Simulation summary

Task: estimate the HSE06 on r2SCAN geometries result for an Ga atom inserted into amorphous Ga₂O₃ (Fermi level in the centre of the gap) (remark: not checked against measurements; a learned potential made the glass).
Answer: most stable charge state 3 e

Q: What does r2SCAN+rVV10 on r2SCAN geometries give for an Y atom inserted into amorphous Si₂N₂O (Fermi level in the centre of the gap) (remark: not checked against measurements; a learned potential made the glass; the guest binds to a flaw of the glass in some cells)?
A: The most stable charge state is 1 e.

Q: What does HSE06 on r2SCAN geometries give for substitutional Cu on the Zn site at the Zn-core 30° Shockley partial in ZnSe (space group F4̄3m) (Burgers vector 1/6⟨112⟩, line along ⟨110⟩, glide plane (111), core structure: glide set, unreconstructed, one defect per 16.0 Å of line) (remark: not checked against measurements)?
A: The stable q (core site, E_F − E_V = E_g/2) is -1 e, the equilibrium charge state q in the bulk for E_F = E_VBM + E_g/2 is -1 e and the ε(0/-1) − E_VBM in the bulk is 0.64 eV.

Task: estimate the HSE06 on r2SCAN geometries result for Sn substituting for Zn at a mixed (a+c) threading dislocation in ZnO (space group P6₃mc) (1/3⟨11-23⟩(11̄00) slip system, dislocation line along [0001], lowest-energy core configuration found, 1 defect per 10.4 Å of dislocation length) (remark: not checked against measurements).
Answer: stable q (core site, E_F − E_V = E_g/2) 2 e, equilibrium charge state q in the bulk for E_F = E_VBM + E_g/2 2 e, Fermi level above the bulk VBM at which the defect at the core changes between charge states +2 and 0 2.31 eV and ε(+2/+1) − E_VBM in the bulk 2.29 eV